Computed values

Compound & Space group & System & Functional & Calculated minimum direct band gap [eV] \\
\hline
Sr2AsI & - & (11-20) slab, slab thickness of about 9 Å, indexed in the ordered cell, As atoms nearest the surface replaced with Sb & DFT-PBEsol & 1.059 \\
Mo4S5Se2Te & Pm & sheet, 3 layers & vdW-DF-cx & 0.711 \\
Sr2Bi2O2Te3 & C2/m, #12 & - & DFT-HSE06 & 1.653 \\
Sb2SSeTe & C2/m, #12 & two-dimensional (2D) nanosheet, layer count 1 & TM & 0.707 \\
Rb5Au3O2 & Pbam & (100) surface, 7.3 Å film & AM05 & 0.931 \\
GaAl4AsSb4(100) surface & Imm2, #44 & slab thickness = 4.3 Å & DFT-PBEsol & 1.435 \\
Cs2GeCl4Br2 & I4/mmm, #139 & - & DFT-r2SCAN & 1.960 \\
BiSb3Se4Te2 & Cm, #8 & - & r2SCAN+D3(BJ) & 0.684 \\